Calculated properties

We ran r2SCAN on an O atom (bonded to 1 In, 1 Ga and 2 Zn; 3.89 Å from the defect) at interstitial H (charge -1; as a hydroxyl; nearest metals Ga at 2.4 Å, Zn at 2.5 Å, In at 2.5 Å, Zn at 3.0 Å and In at 3.0 Å) in reduced-density amorphous InGaZnO4 (ρ = 4.75 g cm⁻³) (remark: not checked against measurements; a learned potential made the glass; it may ionize in a larger cell; metals trap two of the electrons, and in HSE06 such forms are almost never as stable as charge +1; without the cell's charged background, about 0.2 eV higher per unit of positive charge; with the core hole its sign may differ) and found that its initial-state O 1s binding-energy shift (relative to its element's mean in the defect-free film) is 0.09 eV and its initial-state O 1s binding-energy shift (relative to the same atom without the defect) is 0.04 eV. When an O atom (bonded to 3 In; 2.95 Å from the defect) at interstitial H (charge +1; as a hydroxyl; nearest metals Ga at 2.5 Å, In at 2.7 Å, Ga at 2.9 Å, Ga at 3.2 Å and In at 3.2 Å) in a-InGaO (In:Ga = 3:1) is calculated with r2SCAN (remark: not checked against measurements; a learned potential made the glass; without the cell's charged background, about 0.2 eV higher per unit of positive charge; with the core hole its sign may differ), the initial-state O 1s binding-energy shift (relative to its element's mean in the defect-free film) is 0.32 eV and the initial-state O 1s binding-energy shift (relative to the same atom without the defect) is 0.16 eV. We ran r2SCAN on an O atom (of a hydroxyl; neighbours In at 2.13 Å (which has 5 O), In at 2.13 Å (6 O), In at 2.53 Å (3 O); H at 1.005 Å; 1.0 Å from the defect) at interstitial H (charge -1; as a hydroxyl; nearest metals In at 2.6 Å, In at 2.6 Å, Ga at 2.6 Å, In at 3.0 Å and In at 3.1 Å) in amorphous In-Ga-Zn oxide (In:Ga:Zn = 2:1:1) (remark: not checked against measurements; a learned potential made the glass; it may ionize in a larger cell; metals trap two of the electrons, and in HSE06 such forms are almost never as stable as charge +1; includes a lasting rearrangement of the glass; without the cell's charged background, about 0.2 eV higher per unit of positive charge; with the core hole its sign may differ) and found that its initial-state O 1s binding-energy shift (relative to its element's mean in the defect-free film) is 0.79 eV and its initial-state O 1s binding-energy shift (relative to the same atom without the defect) is 1.14 eV. We ran r2SCAN on an O atom (bonded to 1 In, 1 Ga and 1 Zn; to 1 In, 1 Ga and 2 Zn without the defect; 3.86 Å from the defect) at interstitial H (charge -1; as a hydroxyl; nearest metals Zn at 2.4 Å, Zn at 2.5 Å, Zn at 2.6 Å, Ga at 2.6 Å and Zn at 3.0 Å) in a-In–Ga–Zn–O with cation ratio In:Ga:Zn = 1:3:6 (remark: not checked against measurements; a learned potential made the glass; metals trap two of the electrons, and in HSE06 such forms are almost never as stable as charge +1; includes a lasting rearrangement of the glass; without the cell's charged background, about 0.2 eV higher per unit of positive charge; with the core hole its sign may differ) and found that its initial-state O 1s binding-energy shift (relative to its element's mean in the defect-free film) is -0.52 eV and its initial-state O 1s binding-energy shift (relative to the same atom without the defect) is -0.47 eV. When an O atom (bonded to 3 In and 1 Zn; 2.72 Å from the defect) at interstitial H (charge +1; as a hydroxyl; nearest metals Zn at 2.3 Å, Zn at 2.4 Å, In at 2.4 Å, Zn at 2.4 Å and In at 2.8 Å) in amorphous In-Zn oxide (In:Zn = 1:2) is calculated with r2SCAN (remark: not checked against measurements; a learned potential made the glass; without the cell's charged background, about 0.2 eV higher per unit of positive charge; with the core hole its sign may differ), the initial-state O 1s binding-energy shift (relative to its element's mean in the defect-free film) is 0.26 eV and the initial-state O 1s binding-energy shift (relative to the same atom without the defect) is 0.09 eV. We ran r2SCAN on an O atom (bonded to 3 Ga; 3.11 Å from the defect) at an O vacancy (charge 0; the missing O was bonded to 3 Ga; nearest metals Ga at 1.1 Å, Ga at 1.7 Å, Ga at 2.6 Å, Ga at 3.1 Å and Ga at 3.5 Å) in a-Ga2O3 (remark: not checked against measurements; a learned potential made the glass; with the core hole its sign may differ) and found that its initial-state O 1s binding-energy shift (relative to its element's mean in the defect-free film) is 0.20 eV and its initial-state O 1s binding-energy shift (relative to the same atom without the defect) is 0.07 eV. We ran r2SCAN on an O atom (bonded to 2 Ga and 1 Zn; 1.94 Å from the defect) at an O vacancy (charge +2; the missing O was bonded to 1 In, 1 Ga and 2 Zn; nearest metals Ga at 2.0 Å, Zn at 2.1 Å, Zn at 2.6 Å, In at 2.7 Å and Zn at 3.2 Å) in a-In–Ga–Zn–O with cation ratio In:Ga:Zn = 1:1:4 (remark: not checked against measurements; a learned potential made the glass; includes a lasting rearrangement of the glass; without the cell's charged background, about 0.2 eV higher per unit of positive charge; with the core hole its sign may differ) and found that its initial-state O 1s binding-energy shift (relative to its element's mean in the defect-free film) is 0.67 eV and its initial-state O 1s binding-energy shift (relative to the same atom without the defect) is 0.66 eV. When an O atom (bonded to 2 In and 1 Ga; 3.49 Å from the defect) at an O vacancy holding two H (charge +2; as one H on metal and a hydroxyl; the missing O was bonded to 1 In and 2 Ga; nearest metals In at 2.0 Å, Ga at 2.2 Å, Ga at 2.2 Å, Ga at 3.2 Å and In at 3.3 Å) in a-InGaO (In:Ga = 1:1) is calculated with r2SCAN (remark: not checked against measurements; a learned potential made the glass; the structure isn't a minimum in HSE06; without the cell's charged background, about 0.2 eV higher per unit of positive charge; with the core hole its sign may differ), the initial-state O 1s binding-energy shift (relative to its element's mean in the defect-free film) is 0.23 eV and the initial-state O 1s binding-energy shift (relative to the same atom without the defect) is 0.09 eV. When an O atom (bonded to 1 Ga and 2 Zn; 3.16 Å from the defect) at interstitial H (charge -1; as a hydroxyl; nearest metals Zn at 2.5 Å, Zn at 2.6 Å, Ga at 2.9 Å, In at 3.4 Å and Ga at 3.5 Å) in a-In–Ga–Zn–O with cation ratio In:Ga:Zn = 1:1:2 is calculated with r2SCAN (remark: not checked against measurements; a learned potential made the glass; metals trap two of the electrons, and in HSE06 such forms are almost never as stable as charge +1; without the cell's charged background, about 0.2 eV higher per unit of positive charge; with the core hole its sign may differ), the initial-state O 1s binding-energy shift (relative to its element's mean in the defect-free film) is -0.42 eV and the initial-state O 1s binding-energy shift (relative to the same atom without the defect) is 0.08 eV. We ran r2SCAN on an O atom (bonded to 4 In; 3.53 Å from the defect) at interstitial H (charge +1; as a hydroxyl; nearest metals In at 2.5 Å, In at 2.5 Å, In at 2.7 Å, In at 2.8 Å and In at 2.9 Å) in amorphous In2O3 (remark: not checked against measurements; a learned potential made the glass; without the cell's charged background, about 0.2 eV higher per unit of positive charge; with the core hole its sign may differ) and found that its initial-state O 1s binding-energy shift (relative to its element's mean in the defect-free film) is 0.17 eV and its initial-state O 1s binding-energy shift (relative to the same atom without the defect) is 0.16 eV.